monoclinic AcCe2Na3Te6 (space group C2/m) by r2SCAN+rVV10 → formation energy per atom -1.6 eV atom⁻¹
monoclinic RhCaSi4 (space group C2/m) by r2SCAN meta-GGA → formation energy per atom -0.5 eV atom⁻¹
monoclinic Ba4CmIr3O12 (space group C2/m) by r2SCAN meta-GGA → formation energy per atom -2.2 eV atom⁻¹
monoclinic Ru3Ba4PoO12 (space group C2/m) by r2SCAN meta-GGA → formation energy per atom -2.0 eV atom⁻¹
orthorhombic EuCaLi4Ge2 (space group Pmm2) by r2SCAN meta-GGA → formation energy per atom -0.5 eV atom⁻¹
Ba3La (space group P-6m2) by r2SCAN meta-GGA → formation energy per atom 0.1 eV atom⁻¹
orthorhombic SrWO4 (strontium tungstate) (space group Cmc21) by r2SCAN meta-GGA → formation energy per atom -2.8 eV atom⁻¹; vs expt.: SrWO4 (I41/a): formation enthalpy = -393 kcal/mol (298 K)
monoclinic Ga4Ni2La3 (space group C2/m) by r2SCAN meta-GGA → formation energy per atom -0.6 eV atom⁻¹
hexagonal Eu6BaH2Si3B6O26 (space group P6mm) by r2SCAN meta-GGA → formation energy per atom -2.9 eV atom⁻¹
Cs3Sr2CaF9 (space group P-3m1) by r2SCAN meta-GGA → formation energy per atom -3.7 eV atom⁻¹
monoclinic GaPdLa4 (space group C2/c) by r2SCAN meta-GGA → formation energy per atom -0.5 eV atom⁻¹
trigonal Zn2Rh3Ge (space group P-3m1) by r2SCAN meta-GGA → formation energy per atom -0.6 eV atom⁻¹
CaSbS2I (space group C2/m) by r2SCAN+rVV10 → formation energy per atom -1.2 eV atom⁻¹
trigonal MoVTeSe3 (space group P3m1) by r2SCAN+rVV10 → formation energy per atom -0.7 eV atom⁻¹
tetragonal Ni9Fe2Mo (space group P4/mmm) by r2SCAN meta-GGA → formation energy per atom -0.1 eV atom⁻¹
trigonal PbCsAsCl6 (space group P312) by r2SCAN+rVV10 → formation energy per atom -1.3 eV atom⁻¹
hexagonal BeLiRbF4 (space group P63) by r2SCAN meta-GGA → formation energy per atom -3.3 eV atom⁻¹
orthorhombic CdSb (cadmium antimonide) (space group Pbca) by r2SCAN+rVV10 → formation energy per atom -0.1 eV atom⁻¹; vs expt.: formation enthalpy = -15.1 kJ/mol (298 K)
Rb5CmO4 (space group Pmmn) by r2SCAN+rVV10 → formation energy per atom -1.8 eV atom⁻¹
monoclinic NpScSr2O6 (space group P21/c) by r2SCAN+U → formation energy per atom -3.5 eV atom⁻¹
tetragonal MnTl2CsCl5 (space group I4/mcm) by r2SCAN+U+rVV10 → formation energy per atom -1.6 eV atom⁻¹
Y8Sn3BiTe4 (space group R-3m) by r2SCAN+rVV10 → formation energy per atom -1.3 eV atom⁻¹
Cs4PaO5 (space group P-1) by r2SCAN meta-GGA → formation energy per atom -2.3 eV atom⁻¹
HfRhP (space group P21/m) by r2SCAN meta-GGA → formation energy per atom -1.3 eV atom⁻¹
Cs2AgSe6 (space group P-1) by r2SCAN+rVV10 → formation energy per atom -0.6 eV atom⁻¹
tetragonal GaPt6Fe (space group P4/mmm) by r2SCAN meta-GGA → formation energy per atom -0.4 eV atom⁻¹
orthorhombic Sc3AsS (space group Pnma) by r2SCAN meta-GGA → formation energy per atom -1.5 eV atom⁻¹
tetragonal AuCu2Ti2 (space group P4/mbm) by r2SCAN meta-GGA → formation energy per atom -0.2 eV atom⁻¹
trigonal TcAgNaF6 (space group P-31c) by r2SCAN meta-GGA → formation energy per atom -2.3 eV atom⁻¹
tetragonal Bi3In12Zn (space group P4/mmm) by r2SCAN meta-GGA → formation energy per atom 0.1 eV atom⁻¹
tetragonal Ir4LaB4 (space group P42/n) by r2SCAN meta-GGA → formation energy per atom -0.6 eV atom⁻¹
orthorhombic CrSr3As3 (space group Cmce) by r2SCAN+rVV10 → formation energy per atom -1.1 eV atom⁻¹